First-principles data

tetragonal RhIn2Sn (P4_2/mnm), (001) face; r²SCAN+rVV10 (remark: perhaps lowered by a distortion); E_surf 0.74 J/m^2